First-principles data

Crystal	System	Method	Remark	Relative change in interlayer spacing from the bulk value for cation layers 1 and 2 (layer 1 at the surface, mean of the two faces) [%]	Relative change in interlayer spacing from the bulk value for cation layers 2 and 3 (layer 1 at the surface, mean of the two faces) [%]	Relative change in interlayer spacing from the bulk value for cation layers 3 and 4 (layer 1 at the surface, mean of the two faces) [%]
isolated slab with 6 metal-atom layers built from bulk P21/c HfO2 in the (-111) orientation	unpassivated	r2SCAN+rVV10	this method missed its lab check	0.4	0.1	0.1